Computed values

Q: What does ωB97X-D3(BJ) give for the product complex of the gas-phase ligand exchange Zr(N(CH3)2)4 + Si2H6 → ZrH(N(CH3)2)3 + CH3N(CH3)SiH2SiH3 (singlet spin state)?
A: The r(Si–N) for the bond made in the reaction is 1.82 angstrom and the Mayer bond order (MBO) of the Si–N bond created during the reaction is 0.83.

Task: estimate the B3LYP-D4/C-PCM result for transition state 3 for aqueous-phase rupture of the Si–N bond by OH⁻ in a Si(OH)3-NHSiH3 cluster representing silicon nitride (4 further explicit waters, etchant at 1 mol/L, associative path; at this point: Si-N breaks and H transfer).
Answer: silicon–nitrogen separation along the bond to the leaving group 2.156 angstrom and modulus of the imaginary frequency ω_i 553 cm-1

Task: estimate the B3LYP-D4/C-PCM result for the third intermediate in the aqueous cleavage of the Si-N bond of SiF2-NH in the ring SiF2NH(SiH2NH)3 (a cluster model of silicon nitride) by HF2⁻ (3 further explicit waters, etchant at 1 mol/L, associative path; at this point: adduct).
Answer: silicon–nitrogen separation along the bond to the leaving group 1.832 angstrom

Task: estimate the B3LYP-D4/C-PCM result for the first intermediate in the aqueous cleavage of the Si-N bond of SiCl(OH)2-NHSiH3 (a cluster model of nitride with leftover Cl) by HF with H3PO4 (3 further explicit waters, etchant at 1 mol/L, its parts already together, associative path; at this point: adduct).
Answer: silicon–nitrogen separation along the bond to the leaving group 1.758 angstrom

Q: What does B3LYP-D4/C-PCM give for the second transition state for Si-N bond cleavage in the silicon nitride cluster model Si(NH2)2(OH)-NHSiH3 by HF in water (no further explicit waters, etchant at 1 mol/L, associative path; at this point: H transfer)?
A: The silicon–nitrogen separation along the bond to the leaving group is 1.974 angstrom and the modulus of the imaginary frequency ω_i is 1515 cm-1.

Q: What does ωB97X-D3(BJ) give for the gas-phase silylation SiH(N(CH3)2)3 + Si2H6 → CH3N(CH3)SiH(SiH3)N(CH3)CH3 + SiH3N(CH3)2?
A: The reacting Si-N bond length in reactant 1 is 1.72 angstrom, the BO_Mayer(Si–N) of the reacting bond in reactant 1 is 1.14, the first reactant's Hirshfeld charge on silicon is 0.41 e, the silicon-silicon internuclear separation in the reacting bond of the second reactant is 2.33 angstrom, the Si–Si Mayer BO (reacting bond of reactant 2) is 0.95 and the Hirshfeld charge of the reacting Si atom in the second reactant is 0.2 e.

Q: What does B3LYP-D4/C-PCM give for transition state 3 for aqueous-phase rupture of the Si–N bond by H2PO4⁻ in a Si(NH2)(OH)2-NHSiH3 cluster representing silicon nitride (3 further explicit waters, etchant at 1 mol/L, associative path; at this point: Si-N breaks)?
A: The silicon–nitrogen separation along the bond to the leaving group is 2.567 angstrom and the modulus of the imaginary frequency ω_i is 137 cm-1.

Q: What does B3LYP-D4/C-PCM give for the fifth transition state in the aqueous cleavage of the Si-N bond of SiF3-NHSiF3 (a cluster model of silicon nitride) by water (helped by H3PO4) (3 further explicit waters, etchant at 1 mol/L, associative path; at this point: Si-O breaks and H transfer)?
A: The silicon–nitrogen separation along the bond to the leaving group is 1.913 angstrom and the modulus of the imaginary frequency ω_i is 35 cm-1.

Task: estimate the B3LYP-D4/C-PCM result for SiF3-NHSi(NH2)3(aq) (prior to attack on the bond marked by the dash).
Answer: silicon–nitrogen separation along the bond to the leaving group 1.663 angstrom

Task: estimate the B3LYP-D4/C-PCM result for TS2 of aqueous HF/H3O⁺ etching of the Si-N bond in SiF3-NHSi(NH2)3, a silicon nitride cluster (3 further explicit waters, etchant at 1 mol/L, its parts already together, associative path; at this point: H transfer).
Answer: silicon–nitrogen separation along the bond to the leaving group 1.807 angstrom and modulus of the imaginary frequency ω_i 930 cm-1

Task: estimate the B3LYP-D4/C-PCM result for the second transition state in the aqueous cleavage of the Si-N bond of Si(OSiH3)3-NHSiH3 (a cluster model of silicon oxynitride) by H3PO4 with H3O⁺ (3 further explicit waters, etchant at 1 mol/L, its parts already together, associative path; at this point: Si-N breaks).
Answer: silicon–nitrogen separation along the bond to the leaving group 2.582 angstrom and modulus of the imaginary frequency ω_i 111 cm-1

Task: estimate the ωB97X-D3(BJ) result for the reactant complex of the gas-phase ligand exchange SiH(N(CH3)2)3 + AlCl3 → SiHCl(N(CH3)2)2 + Al(N(CH3)2)Cl2 (singlet spin state).
Answer: Si-N bond length (bond that breaks during the reaction) 1.85 angstrom, Si-N Mayer bond order (bond broken by the reaction) 0.78, Al-Cl bond length (bond that breaks during the reaction) 2.12 angstrom, Al-Cl Mayer bond order (bond broken by the reaction) 1.08, r(Si–Cl) for the bond made in the reaction 3.70 angstrom and Mayer bond order (MBO) of the Si–Cl bond created during the reaction 0.05

Task: estimate the B3LYP-D4/C-PCM result for the second intermediate in the aqueous cleavage of the Si-N bond of Si(OSiH3)2(NH2)-NHSiH3 (a cluster model of silicon oxynitride) by HF with HCl (3 further explicit waters, etchant at 1 mol/L, its parts already together, associative path; at this point: adduct).
Answer: silicon–nitrogen separation along the bond to the leaving group 1.843 angstrom, Si-F bond length (entering group) 1.717 angstrom and angle between the newly formed bond and the leaving-group bond 88 degrees

Q: What does B3LYP-D4/C-PCM give for the fourth transition state in the aqueous cleavage of the Si-N bond of SiCl(OH)2-NHSiH3 (a cluster model of nitride with leftover Cl) by HF with H3PO4 (3 further explicit waters, etchant at 1 mol/L, its parts already together, associative path; at this point: Si-O breaks)?
A: The silicon–nitrogen separation along the bond to the leaving group is 1.910 angstrom and the modulus of the imaginary frequency ω_i is 48 cm-1.